Simulation summary

NH₄FePO₄·H₂O (Pc, No. 7) | r2SCAN+U+rVV10 and HSE06 (remark: signs depend on the cell's orientation) | piezo constant e31: -0.19 C m⁻² | piezo constant e32: 0.18 C m⁻² | piezo constant e33: -0.36 C m⁻² | piezo constant e35: 0.02 C m⁻²
B3 Ca5 F1 O9 (Cm, No. 8), valence-band holes | r2SCAN+SOC | Seebeck coefficient (1e+18 cm⁻³ doping, 600 K): 762 uV/K | Seebeck coefficient (1e+19 cm⁻³ doping, 600 K): 564 uV/K | Seebeck coefficient (1e+20 cm⁻³ doping, 600 K): 365 uV/K | Seebeck coefficient (1e+21 cm⁻³ doping, 600 K): 165 uV/K
CdCl2-type nickelous chloride | r2SCAN+U+rVV10 | formation energy from the elements: -1.0 eV/atom; vs expt.: formation enthalpy = -75 kcal/mol (298 K)
manganese gallium sulfide (P4̄2m, No. 111), at 600 K | r²SCAN | frequency at 50% cumulative lattice thermal conductivity: 52 cm^-1 | frequency at 90% cumulative lattice thermal conductivity: 104 cm^-1
C5A3 (C5A3) | r²SCAN (remark: without LO-TO splitting) | maximum zone-center phonon frequency (no LO-TO splitting): 916 cm^-1
Mo2 N6 Sr3 (Imm2, No. 44), at 300 K | r²SCAN | κL along a in a single 100 nm grain: 6.6 W m-1 K-1 | intragranular κ_lat along the b axis (grain size 100 nm): 2.7 W m-1 K-1 | c-axis κph within one 100 nm crystallite: 3.6 W m-1 K-1
diopside (calcium magnesium disilicate), at 600 K | r²SCAN | lattice thermal conductivity: 4.2 W m-1 K-1 | κL (isotopically pure): 4.2 W m-1 K-1 | lattice thermal conductivity at a grain size of 100 nm: 3.7 W m-1 K-1 | phononic thermal diffusivity: 1.3 mm²/s | heat capacity at constant volume (Cv): 3.30 MJ/(m³ K) | anharmonic phonon line width in % of frequency (heat-capacity-weighted average): 2.7
LiSmGe (P-62m) | r²SCAN (remark: without LO-TO splitting) | maximum zone-center phonon frequency (no LO-TO splitting): 369 cm^-1